Simulation summary

DFT-r2SCAN run on ZnPdTi in P-3m1 finished: imaginary part of the dielectric constant due to interband transitions at 3 eV = 9.0, imaginary part of the dielectric constant due to interband transitions at 5 eV = 12
DFT-r2SCAN run on SrAg3Ge in P4/nmm finished: imaginary part of the dielectric constant due to interband transitions at 0.5 eV = 30, imaginary part of the dielectric constant due to interband transitions at 0.75 eV = 21, imaginary part of the dielectric constant due to interband transitions at 1 eV = 24, imaginary part of the dielectric constant due to interband transitions at 1.25 eV = 28, imaginary part of the dielectric constant due to interband transitions at 1.5 eV = 24, imaginary part of the dielectric constant due to interband transitions at 2 eV = 26